TlRb2SbO4 (No. 82)
functional: r2SCAN + spin-orbit coupling
energy separation of the spin-split valence bands: 0.00 meV
magnitude of the conduction-band spin splitting: 310 meV

TlAlSe2 (I4/mcm)
functional: r2SCAN + spin-orbit coupling
energy separation of the spin-split valence bands: 0.00 meV
coefficient α of the SOC-induced valence-band spin splitting: 0.00 eV Å
magnitude of the conduction-band spin splitting: 0.00 meV
spin-splitting strength α in the conduction band: 0.00 eV Å

MgSn3Br2Cl6 (C2/m)
functional: r2SCAN + spin-orbit coupling
energy separation of the spin-split valence bands: 0.00 meV
coefficient α of the SOC-induced valence-band spin splitting: 0.00 eV Å
magnitude of the conduction-band spin splitting: 0.00 meV
spin-splitting strength α in the conduction band: 0.00 eV Å

GaSnO4B (No. 62)
functional: r2SCAN + spin-orbit coupling
energy separation of the spin-split valence bands: 0.00 meV
coefficient α of the SOC-induced valence-band spin splitting: 0.00 eV Å
magnitude of the conduction-band spin splitting: 0.00 meV
spin-splitting strength α in the conduction band: 0.00 eV Å

SnPdSe4 (No. 12)
functional: r2SCAN + spin-orbit coupling
energy separation of the spin-split valence bands: 0.00 meV
coefficient α of the SOC-induced valence-band spin splitting: 0.00 eV Å
magnitude of the conduction-band spin splitting: 0.00 meV
spin-splitting strength α in the conduction band: 0.00 eV Å

Ba2BiV2O11P (No. 14)
functional: r2SCAN + spin-orbit coupling
energy separation of the spin-split valence bands: 0.00 meV
coefficient α of the SOC-induced valence-band spin splitting: 0.00 eV Å
magnitude of the conduction-band spin splitting: 0.00 meV
spin-splitting strength α in the conduction band: 0.00 eV Å

Si2H6Se (No. 96)
functional: r2SCAN + spin-orbit coupling
energy separation of the spin-split valence bands: 0.00 meV
coefficient α of the SOC-induced valence-band spin splitting: 0.06 eV Å
magnitude of the conduction-band spin splitting: 0.00 meV

calcite-type SrCO3
functional: r2SCAN + spin-orbit coupling
energy separation of the spin-split valence bands: 0.00 meV
coefficient α of the SOC-induced valence-band spin splitting: 0.00 eV Å
magnitude of the conduction-band spin splitting: 0.00 meV
spin-splitting strength α in the conduction band: 0.00 eV Å

C10H8CaF4O6 (C2/c)
functional: r2SCAN + spin-orbit coupling
energy separation of the spin-split valence bands: 0.00 meV
coefficient α of the SOC-induced valence-band spin splitting: 0.00 eV Å
magnitude of the conduction-band spin splitting: 0.00 meV
spin-splitting strength α in the conduction band: 0.00 eV Å

CdPb2O2Cl2 (No. 12)
functional: r2SCAN + spin-orbit coupling
energy separation of the spin-split valence bands: 0.00 meV
coefficient α of the SOC-induced valence-band spin splitting: 0.00 eV Å
magnitude of the conduction-band spin splitting: 0.00 meV
spin-splitting strength α in the conduction band: 0.00 eV Å

LaB5O9 (P21/c)
functional: r2SCAN + spin-orbit coupling
energy separation of the spin-split valence bands: 0.00 meV
coefficient α of the SOC-induced valence-band spin splitting: 0.00 eV Å
magnitude of the conduction-band spin splitting: 0.00 meV
spin-splitting strength α in the conduction band: 0.00 eV Å

YSrLiSe3 (No. 12)
functional: r2SCAN + spin-orbit coupling
energy separation of the spin-split valence bands: 0.00 meV
coefficient α of the SOC-induced valence-band spin splitting: 0.00 eV Å
magnitude of the conduction-band spin splitting: 0.00 meV
spin-splitting strength α in the conduction band: 0.00 eV Å

Ba3P4 (No. 43)
functional: r2SCAN + spin-orbit coupling
energy separation of the spin-split valence bands: 1 meV
magnitude of the conduction-band spin splitting: 0.00 meV

BaSrCN2Cl2 (No. 8)
functional: r2SCAN + spin-orbit coupling
energy separation of the spin-split valence bands: 0.00 meV
magnitude of the conduction-band spin splitting: 0.00 meV

Ni3Hf3Sb4 (No. 220)
functional: r2SCAN + spin-orbit coupling
energy separation of the spin-split valence bands: 65 meV
magnitude of the conduction-band spin splitting: 0.00 meV

C11H16N2O2S (No. 2)
functional: r2SCAN + spin-orbit coupling
energy separation of the spin-split valence bands: 0.00 meV
coefficient α of the SOC-induced valence-band spin splitting: 0.00 eV Å
magnitude of the conduction-band spin splitting: 0.00 meV
spin-splitting strength α in the conduction band: 0.00 eV Å